La2MgTiO6 (lanthanum magnesium titanium oxide) (Pmma) by r²SCAN => formation energy -3.54 eV per atom
MgO (magnesium oxide) by r²SCAN => formation energy -2.97 eV per atom; vs experiment: formation enthalpy -601.6 kJ/mol (298 K, microcrystal)
Li3H2 (lithium hydride) (P63/mmc) by rev-vdW-DF2 => formation energy -0.32 eV per atom
TbPo (P-6m2) by r²SCAN => formation energy -1.22 eV per atom
TlGa(BO3)2 (P312) by r²SCAN => formation energy -1.96 eV per atom
HfOsAs (hafnium osmium arsenide) (P-62m) by r²SCAN => formation energy -0.62 eV per atom
AlSe (aluminum selenide) (Pnnm) by r²SCAN => formation energy -0.77 eV per atom
intermetallic Th2Sn (I4/mcm) by r²SCAN => formation energy -0.51 eV per atom
MgCuIn (F-43m) by r²SCAN => formation energy -0.09 eV per atom
KY(TeO3)2 (Pnma) by r²SCAN => formation energy -2.04 eV per atom
PdZrCl6 (palladium zirconium chloride) (C2/c) by r2SCAN+rVV10 => formation energy -1.60 eV per atom
Ga2Se3 (gallium selenide) (I-4m2) by r2SCAN+rVV10 => formation energy -0.58 eV per atom; vs experiment: Ga2Se3 (cubic, F-43m): formation enthalpy -408.8 kJ/mol (298 K)
KSnSb (potassium tin antimonide) (P63mc) by r2SCAN+rVV10 => formation energy -0.43 eV per atom
intermetallic IrZnGa2 (Fm-3m) by r²SCAN => formation energy -0.06 eV per atom
RuOsB2 (ruthenium osmium boride) (P-3m1) by r²SCAN => formation energy -0.26 eV per atom
ScBeSiAs (P4/nmm) by r²SCAN => formation energy -0.58 eV per atom
NaTl3Se4 (sodium thallium selenide) (P4/mcc) by r2SCAN+rVV10 => formation energy -0.52 eV per atom
Li2PdPtH2 (lithium palladium platinum hydride) (P4/mmm) by r²SCAN => formation energy -0.46 eV per atom
intermetallic NbNiGa (F-43m) by r2SCAN+rVV10 => formation energy -0.43 eV per atom
K2(NH2)Br (Cmm2) by r²SCAN => formation energy -0.91 eV per atom
Ag2InRhF8 (silver indium rhodium fluoride) (P-1) by r2SCAN+rVV10 => formation energy -1.94 eV per atom
Na2Cu2ZrS4 (sodium copper zirconium sulfide) (C2/m) by HSE => formation energy -1.19 eV per atom
CuAl2 (P-62m) by r²SCAN => formation energy -0.10 eV per atom; vs experiment: CuAl2 (I4/mcm): formation enthalpy -9.75 kcal/mol (298 K)
TlCu3O2 (thallium copper oxide) (P-3m1) by HSE => formation energy -0.47 eV per atom
In2O2ICl (Pmm2) by r2SCAN+rVV10 => formation energy -1.49 eV per atom
Li5Al3Si2As2 (I-4m2) by HSE => formation energy -0.52 eV per atom
Li2SiAs2 (Fdd2) by r²SCAN => formation energy -0.50 eV per atom
LaNi2Sb2 (lanthanum nickel antimonide) (I4/mmm) by r²SCAN => formation energy -0.70 eV per atom
Sr3Bi2Te2S4 (R-3m) by r2SCAN+rVV10 => formation energy -1.50 eV per atom
BeAlWN3 (beryllium aluminum tungsten nitride) (P3m1) by r²SCAN => formation energy -1.10 eV per atom
KCuTe2 (potassium copper telluride) (I4/mmm) by r2SCAN+rVV10 => formation energy -0.56 eV per atom
Cd4Te6O13Cl6 (P-1) by r2SCAN+D4 => formation energy -1.25 eV per atom